Q: What does TASK give for rhombohedral yttrium scandium aluminum nitride YSc2AlN4 [R-3m] (ε_biax = -0.8% in the (10-10) plane)?
A: The computed band gap Eg is 0.95 eV.

Q: What does DD-RSH-CAM give for LiSrSb [P63/mmc]?
A: The computed band gap Eg is 1.32 eV.

Q: What does GGA-PBEsol give for rhombohedral copper zirconium nitride CuZr2N [R3m]?
A: The elastic stiffness coefficient c13 is 97.75 GPa, the elastic stiffness coefficient c33 is 223.5 GPa, the elastic stiffness coefficient c44 is 27.80 GPa, the direction-averaged Drude plasma frequency is 2.655 eV, the ωp (basal plane) is 2.876 eV and the c-axis Drude plasma frequency is 2.148 eV.

Q: What does GGA-PBEsol give for MgZnSe2 [Pmn21]?
A: The atomic volume is 24.8 Å³ per atom.

Q: What does GGA-PBEsol give for monoclinic B2MgSSe3 [Cm]?
A: The bulk modulus is 36 GPa.

Task: estimate the HSE result for tetragonal intermetallic AuCu2Zn [I-4m2].
Answer: density of states N(E) averaged over approximately EF ± 0.2 eV 0.231 states/eV per atom and Fermi velocity averaged over the Fermi surface 14.16 10⁵ m/s

Q: What does r²SCAN give for monoclinic lithium magnesium hafnium selenide Li2MgHfSe4 [P2/m] (remark: without LO-TO splitting)?
A: The highest Γ-point phonon frequency is 304 cm^-1.

Task: estimate the r²SCAN result for Sr2ScSbO6 [Fm-3m].
Answer: atomic volume 13.1 Å³ per atom

Q: What does CAM-B3LYP give for trigonal Hg4SSe2Te [P3m1]?
A: The computed band gap Eg is 1.28 eV.

Q: What does HSE give for cubic intermetallic Ti3Sn [Pm-3m] (uniaxially strained by -0.5% along [111]) (remark: doubtful)?
A: The Fermi velocity averaged over the Fermi surface is 2.221 10⁵ m/s.

Task: estimate the r²SCAN result for CaRhNiSn2 [I-4m2] (remark: without LO-TO splitting).
Answer: highest Γ-point phonon frequency 233 cm^-1

Task: estimate the optB86b-vdW result for monoclinic intermetallic TiAl5 [C2/m].
Answer: density of states N(E) averaged over approximately EF ± 0.2 eV 0.685 states/eV per atom